First-principles data

formula & symmetry & case & functional & remark & result \\
\hline
(110)-oriented ordered Nb$_{2}$W$_{0.5}$Mo$_{2.5}$ surface & P4/mmm, tetragonal & 6.8 Å thick film & r2SCAN+SOC & - & electronic density of states near the Fermi level (within about 0.2 eV) 1.104 states/eV per atom \\
(100)-oriented Nb$_{7}$Ru surface & I4/mmm, tetragonal & 11.4 Å thick film & WC & doubtful: it includes the strain energy of another functional's geometry & surface energy 2.49 J/m² \\